Computed values

compound; case; method; remark; result
missing O atom with Cl added, near the boundary of amorphous Al2O3 on amorphous InGaZnO4; 5.1 Å into the amorphous Al2O3 from interface 1; HISS; "one site in one model; a nearby site is lower; a lower state of another sort isn't counted; a lower structure may be missing; not checked against measurements"; "energy of reaction for passivation, atoms referenced to Cl2 molecules, Fermi energy at midgap of a-InGaZnO4 (negative = exothermic) -0.48 eV; reaction energy for passivating the defect with HCl and liberating 1/2 H2, Fermi level at the middle of the amorphous InGaZnO4 band gap (exothermic negative) 0.54 eV"
missing O atom with Cl added, near the boundary of amorphous SiO2 on amorphous InGaZnO4; 1.6 Å into the amorphous SiO2 from interface 1; DFT (r2SCAN); "one site in one model; includes a wider rearrangement of the stack; not checked against measurements"; "energy of reaction for passivation, atoms referenced to Cl2 molecules, Fermi energy at midgap of a-InGaZnO4 (negative = exothermic) -1.55 eV; reaction energy for passivating the defect with HCl and liberating 1/2 H2, Fermi level at the middle of the amorphous InGaZnO4 band gap (exothermic negative) -0.59 eV"
an O vacancy with added 2 Cl near the interface of amorphous HfO2 on amorphous In2O3; 0.6 Å into the amorphous In2O3 from interface 1; HISS; "one site in one model; a lower structure may be missing; not checked against measurements"; "energy of reaction for passivation, atoms referenced to Cl2 molecules, Fermi energy at midgap of a-In2O3 (negative = exothermic) 0.82 eV; passivation reaction energy using 2 HCl as the source and giving off H2 (negative for exothermic), with EF at mid-gap of amorphous In2O3 2.86 eV"